- C6H4FNO2 [P-1], under 1.5 GPa: r2SCAN+D3(BJ)-ATM theoretical bandgap 3.81 eV
- Rb2KHoF6 [I4/m]: DFT (PBEsol) E_f -3.27 eV/atom
- CsBiCl6 [R-3m]: evGW@r2SCAN theoretical minimum vertical band gap 4.073 eV
- Rb2CdGeSe4 [I-4], I-4 site ordering, fraction of unlike pairs = 100%: r2SCAN meta-GGA atomic volume 32.5 Å³ per atom
- Cu2ZnGaTe4 [I-4]: HSE06 hybrid DFT density of electronic states g(E) within roughly 0.2 eV on either side of the Fermi level 0.401 states/eV per atom
- AgCuIn2 [P-6m2]: PET-OMat-S (machine-learned potential) E_f 0.07 eV/atom
- La3RuGa [Fmmm], shear strain of +3% between the [001] and [100] directions: r2SCAN meta-GGA density of electronic states g(E) within roughly 0.2 eV on either side of the Fermi level 0.661 states/eV per atom, strain-induced change in total energy 0.855 meV/atom, shear stress σs 0.338 GPa
- CaP4 [P2_1/c]: PET-OMAD-S+D3(BJ) (machine-learned potential) atomic volume 21.5 Å³ per atom